DFT results

* Mg6AlBi in Amm2: r²SCAN interband contribution to ε_2 at 3 eV 7.0, interband contribution to ε_2 at 5 eV 1.4